Crystal & Case & Functional & Remark & Thermodynamic energy threshold E$_{thr}$ at 0 K [eV] \\
\hline
gas-phase dissociative ionization e⁻ + AlMe(NEt2) → AlMe⁺ + NEt2 + 2 e⁻ & - & PBE0-D3(BJ)//ωB97X-D3(BJ) & not checked against measurements & 10.00 \\
the gas-phase dissociative ionization e⁻ + TiF3(NMe2) → TiF3 + NMe2⁺ + 2 e⁻ & - & B2GP-PLYP-D3(BJ)//ωB97X-D3(BJ) & not checked against measurements; a ground state's spin is unsure; the ion is taken intact, though it has a lower isomer & 12.11 \\
the gas-phase dissociative ionization e⁻ + SiF2BrI → SiF2I⁺ + Br + 2 e⁻ & - & PBE0-D3(BJ)//ωB97X-D3(BJ) & not checked against measurements & 12.16 \\
H-atom loss on electron ionization of gaseous C$_{2}$H$_{3}$ (products: C$_{2}$H$_{2}$⁺ + H + 2 e⁻) & parent molecule: vinyl radical & CCSD(T)//ωB97X-D3(BJ) & not checked against measurements & 12.84 \\